DFT results

At the B2GP-PLYP-D3(BJ)//ωB97X-D3(BJ) level, the gas-phase dissociation RhBr(CO)3 → Rh(CO)3 + Br (remark: not checked against measurements) shows a BDE at 0 K of 3.18 eV.
At the transition-state theory on rev-vdW-DF2//r²SCAN+rVV10 level, the reaction Ru(tmm)(CO)3 → Ru(tmm)(CO)2* + CO (Ru(tmm)(CO)3 = tricarbonyl(trimethylenemethane)ruthenium) at a full inhibitor layer of acetic acid (bound by AcOH + OH* → C2H3O2* + H2O; 4.5 per nm²), less one molecule per cell, on hydroxylated m-ZrO2(-111) with 4.5 bridging OH/nm² (A = 1.33 nm², P = 10 Pa) (remark: not checked against measurements; no saddle was found; the products lie above the transition state; with estimated vibrations) shows a log₁₀ of the net reaction rate per surface site (s⁻¹) at 150 °C, side reactions ignored of -16.1, a log₁₀ of the net reaction rate per surface site (s⁻¹) at 250 °C, side reactions ignored of -13.1 and a log₁₀ of the net reaction rate per surface site (s⁻¹) at 350 °C, side reactions ignored of -11.1.